Computed values

formula, space group, method, remark, energy of mixing from HgTl2F2 and HgTl2Cl2 in the I4/mmm structure [meV/atom]
Hg2Tl4ClF3, No. 21, PET-MAD-S 1.6 (machine-learned potential), doubtful: the cell and its end members may not have kept one structure, 35.42